Calculated properties

WReS2Se2 (P3m1) by DFT-PBE => density of states within about 0.2 eV of the Fermi energy 0.493 states/eV per atom
GeIn2SnTe5 (R3m, no. 160), in the unit cell of SnGeBi2Te5 by optB88-vdW => density of states within about 0.2 eV of the Fermi energy 0.326 states/eV per atom